Calculations on a Ga atom (bonded to 5 O; 3.77 Å from the defect) at interstitial H (charge -1; as H on metal; nearest metals In at 1.9 Å, In at 2.0 Å, Zn at 2.2 Å, Ga at 3.2 Å and Zn at 3.3 Å) in low-density non-crystalline InGaZnO4 (mass density 5.53 g/cm³) with LAK on r2SCAN geometries (remark: such values missed their lab check; a learned potential made the glass; usually not the lowest form at this charge) yield a ⁷¹Ga C_Q of -21.7 MHz.